First-principles data

formula; space group; case; functional; remark; result
triclinic lithium tin selenide (Li2Sn2Se3); P-1; -; HISS+SOC; -; "theoretical widest gap near the Fermi level 0.394 eV; theoretical gap between filled and empty levels 0.394 eV"
monoclinic magnesium zinc sulfide (Mg3Zn4S7); Cm; neutral point defect V_{Zn} (site 3 of 4), calculated in a cell of 42 atoms; r²SCAN; -; "mean outward shift of the defect site's first shell of neighbours 0.046 Å; largest shift of a host atom 0.090 Å"
monoclinic hafnium zirconium tantalum silicide (HfZrTaSi6); P2; point defect W_{Ta}, sublattice concentration 1/4; r²SCAN; -; density of states within about 0.4 eV of the Fermi level 0.247 states/eV per atom
tetragonal Pd3Au12In intermetallic; P4/mmm; point defect Ni_{Pd} (site 1 of 2), sublattice concentration 1/6; r²SCAN+rVV10; -; density of states within about 0.4 eV of the Fermi level 0.379 states/eV per atom
hexagonal SrCuBi intermetallic; P-6m2; (11-20) surface, 9.1 Å thick film; PET-OMAD-S (machine-learned potential); -; surface energy 0.71 J/m²
tetragonal Mg4Pt5Al intermetallic; P4/mmm; point defect Ga_{Al}, sublattice concentration 1/4; r²SCAN+SOC; -; density of states within about 0.4 eV of the Fermi level 0.240 states/eV per atom
hexagonal Be2Hf intermetallic; P6/mmm; -; GGA-PBEsol; -; formation energy -0.16 eV per atom
rhombohedral ruthenium gallium fluoride (RuGaF6); R-3; neutral point defect Cu_{i}, 32-atom supercell, referenced to the pure elements; r²SCAN+rVV10; -; formation energy 2.33 eV
monoclinic In6P4AsSb; C2; neutral point defect V_{P} (site 4 of 4), calculated in a cell of 36 atoms; r²SCAN+D3(BJ)-ATM; doubtful: the moment doesn't fit the electron count, so bands are partly filled on this k-mesh; "net spin moment of the cell 0.833 μB; largest spin moment on one atom 0.053 μB"
cubic magnesium manganese chromium selenide (MgMnCr4Se8); F-43m; neutral point defect Mg_{i}, calculated in a cell of 28 atoms; MS1; -; "theoretical widest gap near the Fermi level 0.320 eV; theoretical gap between filled and empty levels 0.000 eV"
tetragonal NbW intermetallic; P4/nmm; (110) surface, 11.2 Å thick film; HSE; -; theoretical band gap 0.00 eV
CaTaN2; R-3m; (10-10) surface, 5.4 Å film; HSE; -; theoretical band gap 0.00 eV
FrPbF3; R3c; Ga substituting for Pb, 1 in 6; HSE; -; "theoretical widest gap near the Fermi level 2.742 eV; theoretical gap between filled and empty levels 0.976 eV; net spin moment of the cell 1 μB; largest spin moment on one atom 0.464 μB"
tetragonal La2Rh3AuGa4 intermetallic; P-4m2; neutral point defect V_{La}, calculated in a cell of 30 atoms; GGA-PBEsol; -; density of states within about 0.4 eV of the Fermi level 0.641 states/eV per atom
hexagonal TaCo3 intermetallic; P63/mmc; (0001) surface, 4.1 Å thick film; r²SCAN; -; work function 4.93 eV
tetragonal titanium tungsten nitride (TiWN); I41md; -; PET-MAD-S 1.6 (machine-learned potential); -; lowest optical phonon at the zone centre (negative if imaginary) 132.8 cm⁻¹
monoclinic potassium thorium oxide (K4ThO4); C2/m; -; HSE; -; "lattice constant a 12.87 Å; lattice constant b 3.751 Å; lattice constant c 9.177 Å; density 3.964 g/cm³; mean distance to the nearest neighbour 2.460 Å; β of the conventional cell 121.2 °"
NaBiTi2O6; P4mm; Ge substituting for Bi, 1 in 4; GGA-PBEsol; -; "net spin moment of the cell 1 μB; largest spin moment on one atom 0.187 μB"
tetragonal Fe5Co2Pt2Ni intermetallic; P4mm; (110) surface, 7.6 Å thick film; GGA-PBEsol; -; "density of states within about 0.2 eV of the Fermi level 0.960 states/eV per atom; largest spin moment on one atom 3.165 μB"
cubic MgRhCuSn intermetallic; F-43m; (110) surface, 11.1 Å thick film; vdW-DF-cx; -; work function 3.97 eV
orthorhombic magnesium silver gold oxide (Mg2AgAuO4); Cmmm; -; GGA-PBEsol; -; volume 11.8 Å³ per atom
tetragonal VPtGa intermetallic; I4mm; (110) surface, 9.8 Å thick film; r²SCAN; -; density of states within about 0.2 eV of the Fermi level 0.677 states/eV per atom
orthorhombic tantalum iron silicide (TaFeSi); Pnma; (100) surface, 9.2 Å thick film; r²SCAN+rVV10; -; magnetic moment 0.63 μB per atom
cubic Ti6Rh7Al16 intermetallic; Fm-3m; point defect Mn_{Ti}, sublattice concentration 1/6; optB88-vdW; -; density of states within about 0.4 eV of the Fermi level 0.449 states/eV per atom